Simulation summary

a (1 0 0)-oriented Na2ZnSiSe4 surface (space group I-4, #82) (film thickness 16.6 Å) was studied in DFT-LDA, where its ionization potential (IP) equals 5.9 eV. a (0 1 0)-oriented BaN3Cl surface (space group P21/m, #11) (film thickness 8.9 Å) was studied in PBEsol+D3 (remark: doubtful: it includes the strain energy of another functional's geometry), where its surface energy γ equals 0.5 J m⁻². Within HSE06 hybrid DFT, the (001) surface of RuSeTe (space group P213) (6.2 Å film) is found to have a surface energy γ of 1.0 J m⁻². a (11-20)-oriented Y4SnC2Bi surface (space group P-6m2, #187) (film thickness 3.6 Å) was studied in HISS (remark: doubtful), where its calculated direct band gap equals 0.677 eV. A phosphorus substitutional on oxygen in KO2Cl (space group Cmcm, #63) (x_P = 6.25%) was studied in evGW0@r²SCAN, where its calculated energy separation between the highest filled and lowest empty states equals 3.451 eV. Within WC, a (1 0 0)-oriented Ca2GeP2 surface (space group Cmc21, #36) (film thickness 7.6 Å) (remark: doubtful: it includes the strain energy of another functional's geometry) is found to have a surface energy γ of 0.8 J m⁻². Pb4S2SeTe (space group R-3m, #166) was studied in DFT (PBEsol) (remark: doubtful), where its hole effective mass (harmonic mean over directions) equals 0.103 mₑ. a (1 1 0)-oriented Pb2HgO2Cl2 surface (space group C2/m, #12) (film thickness 7.3 Å) was studied in r2SCAN meta-GGA, where its ionization potential (IP) equals 7.0 eV. Within r2SCAN meta-GGA, a gold substitutional on platinum (next to 8 Pt and 4 Y) in YCrPt6 (space group P4/mmm, #123) (site fraction 1/24) is found to have a cell length a of 4.010 Å, a lattice parameter c of 8.028 Å, an average nearest-neighbor distance at the 12-coordinate dopant site of 2.911 Å and a ΔV/V (per-atom volumes) of 0.496 %. PdPt11Te6 (space group Cm, #8) (intermediate pair) was studied in r²SCAN+SOC (remark: doubtful: it includes the strain energy of another functional's geometry), where its pair interaction energy (negative = attractive) equals 0.272 eV. a (0 1 0)-oriented Ca2ScBiO6 surface (space group P21/c, #14) (film thickness 11.5 Å) was studied in HSE06 hybrid DFT, where its CBM depth below vacuum equals 4.1 eV. Rb5AuO2Te (space group P4/mmm, #123) was studied in GW (G0W0 from r²SCAN), where its photon energy at which the absorption coefficient reaches 10 μm⁻¹ equals 3.807 eV, its reflectance at 589 nm equals 9.311 %, its 589 nm refractive index equals 1.878, its optical extinction coefficient at a wavelength of 589 nm equals 0.000, its 193 nm refractive index equals 1.898 and its optical extinction coefficient at a wavelength of 193 nm equals 1.152. The (100) surface of CaNiGe (space group P4/nmm) (12.4 Å film) was studied in DFT-LDA, where its density of electronic states g(E) within roughly 0.2 eV on either side of the Fermi level equals 0.716 states/eV per atom. Within HSE06 hybrid DFT, a slab model of the (001) surface of NdTeCl (approximately 8 Å thick) is found to have a net spin moment of 1.0 μB/atom. Zn3CdSi4As8 (space group C2, #5) was studied in MS1, where its hole effective mass (harmonic mean over directions) equals 0.210 mₑ. Within EAM (force field), TaW2Mo4 (space group I4mm) (remark: without LO-TO splitting) is found to have a highest Γ-point phonon frequency of 235 cm-1. FeMn3Co2Pt4 (space group Amm2, #38) was studied in DFT (PBEsol) (remark: not the ground state), where its density equals 13.99 g/cm³, its mean nearest-neighbor separation equals 2.486 Å, its cell length a equals 4.311 Å, its unit-cell edge length b equals 2.834 Å, its lattice parameter c equals 21.73 Å and its average distance from Co to its 12 nearest neighbors equals 2.609 Å. Within rev-vdW-DF2, a (1 1 0)-oriented Mg3PtPd surface (space group Cmcm, #63) (film thickness 8.8 Å) (remark: doubtful: it includes the strain energy of another functional's geometry) is found to have a surface energy γ of 1.2 J m⁻². Ca2Pd6Sb3 (space group P-62m, #189) was studied in HSE06 hybrid DFT, where its density of electronic states g(E) within roughly 0.4 eV on either side of the Fermi level equals 0.252 states/eV per atom. A 2D sheet of TaGeTe4 (space group Cmc21, #36) (number of layers: 1) was studied in r²SCAN+D3(BJ) (remark: doubtful), where its density of electronic states g(E) within roughly 0.2 eV on either side of the Fermi level equals 0.410 states/eV per atom. Within PET-OMAD-S (machine-learned potential), a (10-10)-oriented Zr6CuAs2 surface (space group P-62m, #189) (film thickness 6.4 Å) is found to have a surface energy γ of 1.7 J m⁻². Within mBEEF, a neutral interstitial hydrogen atom in BaMg2Ag4 (space group I4/mmm, #139) (28-site supercell) is found to have a density of electronic states g(E) within roughly 0.4 eV on either side of the Fermi level of 0.355 states/eV per atom. Within HISS, Si substituting for Sb (site 1 of 2) in FrRbSb3 (space group Fmmm) (1 in 18) is found to have a calculated largest eigenvalue gap in the neighborhood of the Fermi level of 0.278 eV, a calculated energy separation between the highest filled and lowest empty states of 0.242 eV and a largest atomic spin magnetic moment of 0.189 μ_B. Within DFT (PBEsol), a manganese substitutional on titanium (site 1 of 4) in HfTi4NbN6 (space group P3m1, #156) (site fraction 1/16) is found to have a cell length a of 3.033 Å, a lattice parameter c of 14.88 Å, an average nearest-neighbor distance at the 6-coordinate dopant site of 2.161 Å and a ΔV/V (per-atom volumes) of 0.204 %.